DFT results

[scalar-relativistic r2SCAN] isolated system of one neutral calcium atom and one neutral copper atom, lowest electronic state identified: E_HOMO at R = 0.5 Å = -4.16 eV, E_HOMO at R = 0.6 Å = -3.04 eV, E_HOMO at R = 0.7 Å = -2.68 eV, E_HOMO at R = 0.8 Å = -2.66 eV, E_HOMO at R = 0.9 Å = -2.71 eV, E_HOMO at R = 1 Å = -2.75 eV
[scalar-relativistic r2SCAN] isolated system of one neutral silver atom and one neutral lutetium atom, lowest electronic state identified: E_HOMO at R = 0.4 Å = -3.18 eV, E_HOMO at R = 0.45 Å = -3.87 eV, E_HOMO at R = 0.5 Å = -3.72 eV, E_HOMO at R = 0.6 Å = -2.86 eV, E_HOMO at R = 0.7 Å = -3.77 eV, E_HOMO at R = 0.8 Å = -4.32 eV
[scalar-relativistic r2SCAN] isolated system of one neutral oxygen atom and one neutral cesium atom, lowest electronic state identified: E_HOMO at R = 1.1 Å = -2.63 eV, E_HOMO at R = 1.2 Å = -2.85 eV, E_HOMO at R = 1.3 Å = -3.08 eV, E_HOMO at R = 1.4 Å = -3.35 eV, E_HOMO at R = 1.5 Å = -3.65 eV, E_HOMO at R = 1.6 Å = -4.00 eV
[scalar-relativistic r2SCAN] isolated system of one neutral selenium atom and one neutral cesium atom, lowest electronic state identified: E_HOMO at R = 1.3 Å = -2.39 eV, E_HOMO at R = 1.4 Å = -2.37 eV, E_HOMO at R = 1.5 Å = -2.33 eV, E_HOMO at R = 1.6 Å = -2.28 eV, E_HOMO at R = 1.8 Å = -2.29 eV, E_HOMO at R = 2 Å = -3.09 eV
[scalar-relativistic r2SCAN] an isolated pair of neutral Y and Xe atoms, lowest electronic state found: E_HOMO at R = 0.35 Å = -5.06 eV, E_HOMO at R = 0.4 Å = -3.73 eV, E_HOMO at R = 0.45 Å = -3.59 eV, E_HOMO at R = 0.5 Å = -4.91 eV, E_HOMO at R = 0.6 Å = -3.05 eV, E_HOMO at R = 0.7 Å = -2.99 eV
[scalar-relativistic r2SCAN] isolated system of one neutral nickel atom and one neutral iodine atom, lowest electronic state identified: E_HOMO at R = 2.2 Å = -5.46 eV
[scalar-relativistic r2SCAN] Ca + Ca system (two neutral atoms in free space), lowest electronic state identified: E_HOMO at R = 1.1 Å = -3.26 eV, E_HOMO at R = 1.2 Å = -3.17 eV, E_HOMO at R = 1.3 Å = -2.87 eV, E_HOMO at R = 1.4 Å = -2.64 eV, E_HOMO at R = 1.5 Å = -2.45 eV, E_HOMO at R = 1.6 Å = -2.23 eV
[scalar-relativistic r2SCAN] an isolated pair of neutral Br and Pd atoms, lowest electronic state found: E_HOMO at R = 0.7 Å = -2.88 eV, E_HOMO at R = 0.8 Å = -3.92 eV, E_HOMO at R = 0.9 Å = -5.56 eV, E_HOMO at R = 1 Å = -5.97 eV, E_HOMO at R = 1.1 Å = -5.80 eV, E_HOMO at R = 1.2 Å = -5.69 eV